First-principles data

1. SnSi3O8 [C2/m]: vdW-DF-C09 calculated bandgap energy 2.8 eV
2. MoPt2Si3 [Pmc21], +2% biaxial strain in the (001) plane: WC calculated bandgap energy 0.0 eV
3. trigonal scandium aluminum nitride Sc5AlN6 [P-3m1]: GGA-PBEsol calculated bandgap energy 0.0 eV
4. cubic intermetallic FeCo [Pm-3m], in the FePd lattice: r2SCAN meta-GGA calculated bandgap energy 0.0 eV [measured: unstrained FeCo (phase not stated): band gap = 0 eV (metallic, no gap)]
5. anti-Ruddlesden–Popper Ca4As2O [I4/mmm]: GGA-PBEsol calculated bandgap energy 1.1 eV
6. rhombohedral bismuth aluminum sulfide BiAlS3 [R3c]: HSE06@PBE calculated bandgap energy 2.0 eV
7. SnCSi6 [P-42m], +2.25% uniaxial strain along [001]: B3LYP (remark: doubtful: the k-points may have missed a band edge, or a crossing of bands) calculated bandgap energy 0.7 eV
8. monoclinic Li4SnCO6 [C2], P = 16 GPa: HSE06 hybrid DFT calculated bandgap energy 5.7 eV
9. trigonal lanthanum gadolinium oxide La3GdO6 [P3m1]: PBE0 calculated bandgap energy 6.2 eV
10. tungsten telluride WTe2, 2D slab: HSE06 hybrid DFT calculated bandgap energy 1.5 eV
11. wurtzite AlN [P63mc]: HSE03 calculated bandgap energy 5.2 eV [measured: band gap = 6.2 eV (2H, 300 K)]
12. TaIrO4 [P21/c]: HSE06@PBE calculated bandgap energy 1.7 eV